Crystal; Space group; Case; Functional; Remark; Result
GaN; -; substitutional silver impurity at the gallium site, lowest-energy configuration for each charge state; DFT-HSE06; not checked against measurements; "lowest principal elastic dipole moment at charge -2 and EF = Ev (positive sign: defect expands the lattice) 10.3 eV; middle principal elastic dipole moment at charge -2, Fermi level at VBM (sign convention: positive expands the crystal) 10.3 eV; largest principal value of the elastic dipole tensor in charge state -2 with the Fermi level at the VBM (positive for lattice expansion) 15.3 eV"
ZnGaInO4; P2/m; substitutional hafnium impurity at the indium site adjacent to interstitial oxygen, cation-ordered cell, minimum-energy defect configuration for every charge state; DFT-r2SCAN; not checked against measurements; "lowest principal elastic dipole moment at charge -1 and EF = Ev (positive sign: defect expands the lattice) -2.0 eV; middle principal elastic dipole moment at charge -1, Fermi level at VBM (sign convention: positive expands the crystal) 3.9 eV; largest principal value of the elastic dipole tensor in charge state -1 with the Fermi level at the VBM (positive for lattice expansion) 10.1 eV"
AlN; -; substitutional titanium impurity at the aluminum site, lowest-energy configuration for each charge state; DD-r2SCAN; not checked against measurements; "lowest principal elastic dipole moment at charge -1 and EF = Ev (positive sign: defect expands the lattice) 0.3 eV; middle principal elastic dipole moment at charge -1, Fermi level at VBM (sign convention: positive expands the crystal) 17.1 eV; largest principal value of the elastic dipole tensor in charge state -1 with the Fermi level at the VBM (positive for lattice expansion) 17.1 eV"
θ-Al2O3; C2/m; aluminum vacancy defect adjacent to a hydrogen interstitial defect, lowest-energy configuration for each charge state; DFT-r2SCAN; "the supercell may bias an open shell's anisotropy; not checked against measurements"; "algebraically smallest eigenvalue of Pij, the elastic dipole tensor, in the 0 charge state (positive if the crystal expands) -10.3 eV; P2 (q = 0), elastic dipole tensor eigenvalue with P1 ≤ P2 ≤ P3 (positive for expansion) -0.3 eV; highest principal component of the elastic dipole tensor, P_max (charge state 0, positive for expansion of the host) 5.2 eV"
4H-SiC; -; iron interstitial defect, at the energy minimum of the migration path; DFT-PBEsol; "a rival form or path lies close; the supercell may bias an open shell's anisotropy; not checked against measurements"; "algebraically smallest eigenvalue of Pij, the elastic dipole tensor, in the 0 charge state (positive if the crystal expands) 11.4 eV; P2 (q = 0), elastic dipole tensor eigenvalue with P1 ≤ P2 ≤ P3 (positive for expansion) 13.4 eV; highest principal component of the elastic dipole tensor, P_max (charge state 0, positive for expansion of the host) 13.4 eV"
monoclinic HfO2; -; substitutional fluorine impurity at the oxygen site adjacent to an oxygen vacancy defect, lowest-energy configuration for each charge state; DD-r2SCAN; "the supercell may bias an open shell's anisotropy; not checked against measurements"; "algebraically smallest eigenvalue of Pij, the elastic dipole tensor, in the 0 charge state (positive if the crystal expands) -3.4 eV; P2 (q = 0), elastic dipole tensor eigenvalue with P1 ≤ P2 ≤ P3 (positive for expansion) -1.3 eV; highest principal component of the elastic dipole tensor, P_max (charge state 0, positive for expansion of the host) 4.0 eV"
β-Ga2O3; -; substitutional aluminum impurity at the gallium site adjacent to interstitial oxygen, lowest-energy configuration for each charge state; DFT-HSE06; not checked against measurements; "algebraically smallest eigenvalue of Pij, the elastic dipole tensor, in the 0 charge state (positive if the crystal expands) 0.9 eV; P2 (q = 0), elastic dipole tensor eigenvalue with P1 ≤ P2 ≤ P3 (positive for expansion) 5.4 eV; highest principal component of the elastic dipole tensor, P_max (charge state 0, positive for expansion of the host) 11.5 eV"
monoclinic ZrO2; P21/c; Te on O's site, in its lowest form at each charge; DD-r2SCAN; "the supercell may bias an open shell's anisotropy; not checked against measurements"; "lowest principal elastic dipole moment at charge -1 and EF = Ev (positive sign: defect expands the lattice) 8.7 eV; middle principal elastic dipole moment at charge -1, Fermi level at VBM (sign convention: positive expands the crystal) 20.5 eV; largest principal value of the elastic dipole tensor in charge state -1 with the Fermi level at the VBM (positive for lattice expansion) 39.2 eV"
MgO; Fm-3m; Hf on Mg's site, in its lowest form at each charge; DFT-HSE06; "the supercell may bias an open shell's anisotropy; not checked against measurements"; "lowest principal elastic dipole moment at charge +1 and EF = Ev (positive sign: defect expands the lattice) 6.9 eV; middle principal elastic dipole moment at charge +1, Fermi level at VBM (sign convention: positive expands the crystal) 9.9 eV; largest principal value of the elastic dipole tensor in charge state +1 with the Fermi level at the VBM (positive for lattice expansion) 9.9 eV"
ZrHfO4; Pc; oxygen vacancy defect, ordered phase of the alloy, minimum-energy defect configuration at each q; DD-r2SCAN; "the supercell may bias an open shell's anisotropy; not checked against measurements"; "lowest principal elastic dipole moment at charge +1 and EF = Ev (positive sign: defect expands the lattice) -4.4 eV; middle principal elastic dipole moment at charge +1, Fermi level at VBM (sign convention: positive expands the crystal) -1.5 eV; largest principal value of the elastic dipole tensor in charge state +1 with the Fermi level at the VBM (positive for lattice expansion) 1.2 eV"
α-quartz SiO2; P3_221; substitutional niobium impurity at the silicon site, lowest-energy configuration for each charge state; DD-r2SCAN; not checked against measurements; "lowest principal elastic dipole moment at charge +1 and EF = Ev (positive sign: defect expands the lattice) -0.8 eV; middle principal elastic dipole moment at charge +1, Fermi level at VBM (sign convention: positive expands the crystal) 3.3 eV; largest principal value of the elastic dipole tensor in charge state +1 with the Fermi level at the VBM (positive for lattice expansion) 5.6 eV"
β-Si3N4; P6_3/m; substitutional magnesium impurity at the silicon site adjacent to a substitutional oxygen impurity at the nitrogen site, lowest-energy configuration for each charge state; DFT-HSE06; "the supercell may bias an open shell's anisotropy; not checked against measurements"; "algebraically smallest eigenvalue of Pij, the elastic dipole tensor, in the 0 charge state (positive if the crystal expands) 10.4 eV; P2 (q = 0), elastic dipole tensor eigenvalue with P1 ≤ P2 ≤ P3 (positive for expansion) 12.4 eV; highest principal component of the elastic dipole tensor, P_max (charge state 0, positive for expansion of the host) 14.9 eV"
Si; -; aluminum substitutional adjacent to a cobalt interstitial defect, lowest-energy configuration for each charge state; DD-r2SCAN; -; "algebraically smallest eigenvalue of Pij, the elastic dipole tensor, in the 0 charge state (positive if the crystal expands) 3.7 eV; P2 (q = 0), elastic dipole tensor eigenvalue with P1 ≤ P2 ≤ P3 (positive for expansion) 3.7 eV; highest principal component of the elastic dipole tensor, P_max (charge state 0, positive for expansion of the host) 6.1 eV"
diamond (C); -; technetium substitutional, lowest-energy configuration for each charge state; DFT-r2SCAN; -; "algebraically smallest eigenvalue of Pij, the elastic dipole tensor, in the 0 charge state (positive if the crystal expands) 35.8 eV; P2 (q = 0), elastic dipole tensor eigenvalue with P1 ≤ P2 ≤ P3 (positive for expansion) 35.8 eV; highest principal component of the elastic dipole tensor, P_max (charge state 0, positive for expansion of the host) 41.9 eV"
Cu; Fm-3m; Mg on Cu's site next to a vacancy of Cu, in the lowest form on its migration path; RPBE; the same calculation in PBEsol missed its lab check; "lowest eigenvalue of the elastic dipole tensor (positive for lattice expansion) -0.4 eV; P2, elastic dipole tensor eigenvalue with P1 ≤ P2 ≤ P3 (positive for expansion) 2.0 eV; P1 (elastic dipole principal values ordered P1 ≥ P2 ≥ P3, positive for dilatation of the crystal) 2.9 eV"
α-BeO; -; oxygen divacancy, lowest-energy configuration for each charge state; DD-r2SCAN; not checked against measurements; "algebraically smallest eigenvalue of Pij, the elastic dipole tensor, in the 0 charge state (positive if the crystal expands) -5.6 eV; P2 (q = 0), elastic dipole tensor eigenvalue with P1 ≤ P2 ≤ P3 (positive for expansion) -4.8 eV; highest principal component of the elastic dipole tensor, P_max (charge state 0, positive for expansion of the host) -4.8 eV"
zinc-blende SiGe; F-43m; B on Si's site next to a vacancy of Si, an ordered alloy, in its lowest form at each charge; DD-r2SCAN; "the spin is unsure; the pair may not be bound; not checked against measurements"; "lowest principal elastic dipole moment at charge -2 and EF = Ev (positive sign: defect expands the lattice) -16.6 eV; middle principal elastic dipole moment at charge -2, Fermi level at VBM (sign convention: positive expands the crystal) -15.1 eV; largest principal value of the elastic dipole tensor in charge state -2 with the Fermi level at the VBM (positive for lattice expansion) -10.5 eV"
cubic Y2O3; Ia-3; Mn on Y's site, in its lowest form at each charge; DFT-HSE06; "the supercell may bias an open shell's anisotropy; not checked against measurements"; "lowest principal elastic dipole moment at charge +1 and EF = Ev (positive sign: defect expands the lattice) -17.9 eV; middle principal elastic dipole moment at charge +1, Fermi level at VBM (sign convention: positive expands the crystal) -17.9 eV; largest principal value of the elastic dipole tensor in charge state +1 with the Fermi level at the VBM (positive for lattice expansion) -14.0 eV"
sphalerite (ZnS); -; sulfur divacancy, lowest-energy configuration for each charge state; DD-r2SCAN; not checked against measurements; "lowest principal elastic dipole moment at charge -2 and EF = Ev (positive sign: defect expands the lattice) -26.2 eV; middle principal elastic dipole moment at charge -2, Fermi level at VBM (sign convention: positive expands the crystal) -22.2 eV; largest principal value of the elastic dipole tensor in charge state -2 with the Fermi level at the VBM (positive for lattice expansion) -16.3 eV"
bixbyite In2O3; Ia-3; silver interstitial defect, at the energy minimum of the migration path; DFT-r2SCAN; not checked against measurements; "lowest principal elastic dipole moment at charge +1 and EF = Ev (positive sign: defect expands the lattice) 13.5 eV; middle principal elastic dipole moment at charge +1, Fermi level at VBM (sign convention: positive expands the crystal) 17.1 eV; largest principal value of the elastic dipole tensor in charge state +1 with the Fermi level at the VBM (positive for lattice expansion) 17.1 eV"
MnP-type NiSi; Pnma; hydrogen interstitial defect, at the energy minimum of the migration path; RPBE; not checked against measurements; "lowest eigenvalue of the elastic dipole tensor (positive for lattice expansion) 1.8 eV; P2, elastic dipole tensor eigenvalue with P1 ≤ P2 ≤ P3 (positive for expansion) 4.0 eV; P1 (elastic dipole principal values ordered P1 ≥ P2 ≥ P3, positive for dilatation of the crystal) 4.2 eV"
rhombohedral LaAlO3; R-3c; interstitial Cu, in the lowest form on its migration path; DFT-r2SCAN; "rough, as the host's stress is far from linear; the supercell may bias an open shell's anisotropy; depends on the cell's size; not checked against measurements"; "lowest principal elastic dipole moment at charge +2 and EF = Ev (positive sign: defect expands the lattice) 12.0 eV; middle principal elastic dipole moment at charge +2, Fermi level at VBM (sign convention: positive expands the crystal) 14.4 eV; largest principal value of the elastic dipole tensor in charge state +2 with the Fermi level at the VBM (positive for lattice expansion) 32.7 eV"
alpha-Ti; P63/mmc; Nb on Ti's site; DFT-PBEsol; this method missed its lab check; "lowest eigenvalue of the elastic dipole tensor (positive for lattice expansion) 0.5 eV; P2, elastic dipole tensor eigenvalue with P1 ≤ P2 ≤ P3 (positive for expansion) 0.5 eV; P1 (elastic dipole principal values ordered P1 ≥ P2 ≥ P3, positive for dilatation of the crystal) 2.1 eV"